the first intermediate in the aqueous cleavage of the B-O bond of B(OH)2-OSi(OH)3 (a cluster model of borosilicate glass) by OH⁻ (2 further explicit waters, etchant at 1 mol/L, associative path; at this point: adduct) was studied in ωB97M-V/SMD//B3LYP-D4, where its Wiberg index of the scissile B–O bond to the leaving group equals 0.84, its IAO charge on the central B atom equals 0.89 e and its IAO charge q(O) of the leaving atom equals -0.92 e. Within ωB97M-V/SMD//B3LYP-D4, the third transition state in the aqueous cleavage of the B-O bond of B(OH)2-OSi(OH)3 (a cluster model of borosilicate glass) by water (6 further explicit waters, in pure water, associative path; at this point: H transfer) is found to have a Wiberg index of the scissile B–O bond to the leaving group of 0.58, an IAO charge on the central B atom of 0.89 e and an IAO charge q(O) of the leaving atom of -0.82 e. the first intermediate in the aqueous cleavage of the B-O bond of B(OH)2-OSi(OH)3 (a cluster model of borosilicate glass) by water (2 further explicit waters, in pure water, associative path; at this point: adduct) was studied in ωB97M-V/SMD//B3LYP-D4, where its Wiberg index of the scissile B–O bond to the leaving group equals 0.84, its IAO charge on the central B atom equals 0.92 e and its IAO charge q(O) of the leaving atom equals -0.90 e.